First-principles data

When the (B_Si–B_Si) defect complex in 4H-silicon carbide (in its lowest form at each charge) is calculated with r2SCAN meta-GGA (remark: not checked against measurements), the minimum principal component of the elastic dipole tensor for q = 0 (positive = expansive) is -18.3 eV, the middle principal value of the elastic dipole tensor P_ij at q = 0 (positive = expands the crystal) is -15.6 eV and the maximum eigenvalue of the elastic dipole tensor P_ij for q = 0 (positive = expansive) is -7.4 eV.
When a S_i center in hafnia (No. 29) (in the lowest form on its migration path) is calculated with HSE06 hybrid DFT (remark: a rival form or path lies close; not checked against measurements), the lowest principal value of the force dipole tensor at defect charge q = +2, Fermi level at the top of the valence band (positive when it dilates the crystal) is 6.7 eV, the intermediate principal value of the elastic dipole tensor (positive = expansive) for charge state +2, Fermi level at the VBM is 18.3 eV and the P_1 in the +2 charge state for E_F = E_v (elastic dipole principal values ordered P_1 ≥ P_2 ≥ P_3, positive for dilatation of the crystal) is 35.2 eV.
When the (O_i–Si_Al) defect complex in sapphire (aluminum oxide) (in its lowest form at each charge) is calculated with HSE06 hybrid DFT (remark: not checked against measurements), the lowest principal value of the force dipole tensor at defect charge q = -3, Fermi level at the top of the valence band (positive when it dilates the crystal) is 5.3 eV, the intermediate principal value of the elastic dipole tensor (positive = expansive) for charge state -3, Fermi level at the VBM is 47.1 eV and the P_1 in the -3 charge state for E_F = E_v (elastic dipole principal values ordered P_1 ≥ P_2 ≥ P_3, positive for dilatation of the crystal) is 52.7 eV.
We ran HSE06 hybrid DFT on a P_N center in aluminum nitride (in its lowest form at each charge) (remark: not checked against measurements) and found that its lowest principal value of the force dipole tensor at defect charge q = +1, Fermi level at the top of the valence band (positive when it dilates the crystal) is 18.5 eV, its intermediate principal value of the elastic dipole tensor (positive = expansive) for charge state +1, Fermi level at the VBM is 19.0 eV and its P_1 in the +1 charge state for E_F = E_v (elastic dipole principal values ordered P_1 ≥ P_2 ≥ P_3, positive for dilatation of the crystal) is 19.0 eV.
When a Ge_N center in gallium(III) nitride (in its lowest form at each charge) is calculated with r2SCAN meta-GGA (remark: not checked against measurements), the lowest principal value of the force dipole tensor at defect charge q = +1, Fermi level at the top of the valence band (positive when it dilates the crystal) is 19.8 eV, the intermediate principal value of the elastic dipole tensor (positive = expansive) for charge state +1, Fermi level at the VBM is 19.8 eV and the P_1 in the +1 charge state for E_F = E_v (elastic dipole principal values ordered P_1 ≥ P_2 ≥ P_3, positive for dilatation of the crystal) is 26.4 eV.
We ran r2SCAN meta-GGA on the (H_i–Bi_Si) defect complex in silicon (in its lowest form at each charge) and found that its minimum principal component of the elastic dipole tensor for q = 0 (positive = expansive) is 9.7 eV, its middle principal value of the elastic dipole tensor P_ij at q = 0 (positive = expands the crystal) is 9.7 eV and its maximum eigenvalue of the elastic dipole tensor P_ij for q = 0 (positive = expansive) is 11.8 eV.
We ran DD-r²SCAN on a Sn_i center in m-zirconium dioxide (in the lowest form on its migration path) (remark: not checked against measurements) and found that its lowest principal value of the force dipole tensor at defect charge q = +4, Fermi level at the top of the valence band (positive when it dilates the crystal) is 3.6 eV, its intermediate principal value of the elastic dipole tensor (positive = expansive) for charge state +4, Fermi level at the VBM is 22.0 eV and its P_1 in the +4 charge state for E_F = E_v (elastic dipole principal values ordered P_1 ≥ P_2 ≥ P_3, positive for dilatation of the crystal) is 34.9 eV.
We ran r2SCAN meta-GGA on the (V_O–V_O) defect complex in HZO (No. 7) (an ordered alloy, in its lowest form at each charge) (remark: the pair may not be bound; not checked against measurements) and found that its lowest principal value of the force dipole tensor at defect charge q = +4, Fermi level at the top of the valence band (positive when it dilates the crystal) is -5.6 eV, its intermediate principal value of the elastic dipole tensor (positive = expansive) for charge state +4, Fermi level at the VBM is -0.9 eV and its P_1 in the +4 charge state for E_F = E_v (elastic dipole principal values ordered P_1 ≥ P_2 ≥ P_3, positive for dilatation of the crystal) is 6.0 eV.
When a Li_i center in cassiterite (stannic oxide) (in the lowest form on its migration path) is calculated with HSE06 hybrid DFT (remark: not checked against measurements), the lowest principal value of the force dipole tensor at defect charge q = +1, Fermi level at the top of the valence band (positive when it dilates the crystal) is 2.0 eV, the intermediate principal value of the elastic dipole tensor (positive = expansive) for charge state +1, Fermi level at the VBM is 6.1 eV and the P_1 in the +1 charge state for E_F = E_v (elastic dipole principal values ordered P_1 ≥ P_2 ≥ P_3, positive for dilatation of the crystal) is 6.1 eV.
We ran DFT (PBEsol) on an Ag_i center in zinc(II) oxide (in the lowest form on its migration path) (remark: a rival form or path lies close; not checked against measurements) and found that its lowest principal value of the force dipole tensor at defect charge q = +1, Fermi level at the top of the valence band (positive when it dilates the crystal) is 16.6 eV, its intermediate principal value of the elastic dipole tensor (positive = expansive) for charge state +1, Fermi level at the VBM is 16.9 eV and its P_1 in the +1 charge state for E_F = E_v (elastic dipole principal values ordered P_1 ≥ P_2 ≥ P_3, positive for dilatation of the crystal) is 18.3 eV.
When a Pd_i center in α-quartz silicon dioxide (in the lowest form on its migration path) is calculated with DFT (PBEsol) (remark: a rival form or path lies close; the supercell may bias an open shell's anisotropy; not checked against measurements), the lowest principal value of the force dipole tensor at defect charge q = +1, Fermi level at the top of the valence band (positive when it dilates the crystal) is 0.1 eV, the intermediate principal value of the elastic dipole tensor (positive = expansive) for charge state +1, Fermi level at the VBM is 1.3 eV and the P_1 in the +1 charge state for E_F = E_v (elastic dipole principal values ordered P_1 ≥ P_2 ≥ P_3, positive for dilatation of the crystal) is 4.5 eV.
When the (V_Ga–F_O) defect complex in monoclinic gallium(III) oxide (in its lowest form at each charge) is calculated with r2SCAN meta-GGA (remark: the supercell may bias an open shell's anisotropy; not checked against measurements), the minimum principal component of the elastic dipole tensor for q = 0 (positive = expansive) is -9.5 eV, the middle principal value of the elastic dipole tensor P_ij at q = 0 (positive = expands the crystal) is -1.0 eV and the maximum eigenvalue of the elastic dipole tensor P_ij for q = 0 (positive = expansive) is 2.7 eV.